Computed values

C40 tantalum disilicide
functional: Eliashberg theory (on r²SCAN's linear response, with PBEsol's spin-orbit correction)
λ⟨ω²⟩ (r2SCAN, with any SOC correction): 338 meV²
logarithmic moment ω_log of the Eliashberg spectral function at the r2SCAN level, after any spin-orbit correction: 23.5 meV

Sc4GeS3 (space group I4/mmm)
functional: r²SCAN
λ⟨ω²⟩ (r2SCAN, with any SOC correction): 216 meV²
logarithmically averaged phonon energy ħω_log: 23.2 meV

In5Te6 (space group C2/m, #12)
functional: Eliashberg theory (on r²SCAN's linear response, with PBEsol's spin-orbit correction)
λ⟨ω²⟩ (r2SCAN, with any SOC correction): 47 meV²
logarithmic moment ω_log of the Eliashberg spectral function at the r2SCAN level, after any spin-orbit correction: 8.8 meV

antiperovskite Sc3InN (space group Pm-3m)
functional: r²SCAN
λ⟨ω²⟩ (r2SCAN, with any SOC correction): 210 meV²
logarithmic moment ω_log of the Eliashberg spectral function at the r2SCAN level, after any spin-orbit correction: 30.5 meV